Crystal & Symmetry & Case & Theory & Remark & Electron work function [eV] \\
\hline
ordered Ta$_{0.625}$Nb$_{0.375}$ & P4/mmm, No. 123 & (110) surface, 11.6 Å thick film & DFT-r2SCAN & - & 4.71 \\
Pt4Cu3Sn & I4/mmm & (100) surface, 10.0 Å film & BEEF-vdW & - & 5.05 \\
Cu$_2$Sb$_2$S$_5$ & - & freestanding sheet & HISS+SOC & - & 6.62 \\
SnGeIn$_4$Te$_8$ & C2/m, No. 12 & freestanding sheet, 1-layer slab & HISS & doubtful: this k-mesh is coarse for a metal & 5.37 \\
Pd$_2$Ca$_5$ & C2/c, No. 15 & (001) surface, 7.6 Å thick film & DFT-PBEsol & - & 2.95 \\
Ni4Au3 & I4/mmm & (100) surface, 5.5 Å film & DFT-HSE06 & doubtful & 4.62 \\
Hf$_3$P & Cmcm, No. 63 & (010) surface, 10.2 Å thick film & DFT-r2SCAN & - & 4.02 \\
Sc3RhNi2 & P4/mmm & (110) surface, 6.6 Å film & DFT (LDA) & - & 3.56 \\